Calculated properties

Task: estimate the r²SCAN+rVV10 result for ilmenite-type magnesium metastannate.
Answer: magnetic moment 0.00 Bohr magnetons per atom

Task: estimate the DFT-r2SCAN result for sodium lanthanum titanate [Pmn2$_1$, No. 31].
Answer: magnetic moment 0.00 Bohr magnetons per atom